First-principles data

According to r2SCAN+rVV10 on rev-vdW-DF2 geometries, an ordered monolayer of the carboxylic acid C13H23F3O2 (R-COOH → RCOO* + ½ H2, R = 12,12,12-trifluorododecyl) on bare TiN(100) (remark: not checked against measurements; a small difference, which magnifies errors) has a ΔE_rxn per additional molecule for a coverage change from 3.20 to 3.74 nm⁻² (exothermic if negative) of -3.7 eV and a ΔE_rxn per additional molecule for a coverage change from 3.74 to 4.48 nm⁻² (exothermic if negative) of -3.9 eV.

According to BEEF-vdW on rev-vdW-DF2 geometries, an ordered monolayer of the thiol C6H6S (R-SH → RS* + H*, R = phenyl, H* on a surface anion) on bare rutile TiO2(110) (remark: not checked against measurements; sensitive to the slab's thickness; a small difference, which magnifies errors; at one density or more, protons moved, so the layer isn't quite the equation's product) has a ΔE_rxn per additional molecule for a coverage change from 2.61 to 3.49 nm⁻² (exothermic if negative) of -0.4 eV.